Calculated properties

| formula | system | theory | remark | absorption energy (S referenced to gas-phase H2S − H2, negative = exothermic) [eV] | E_rel with respect to S_ads [eV] |
|---|---|---|---|---|---|
| interstitial sulfur beneath the stepped Ru(10-15) surface | 1.0 S atoms/nm², lowest-energy site within 2.15 Å below the surface | RPBE on rescaled rev-vdW-DF2 geometries | the same calculation in rev-vdW-DF2 missed its lab check on pure metals; a host atom moved far off its site; metastable, as a structure with a displaced host atom lies lower | 1.69 | 3.98 |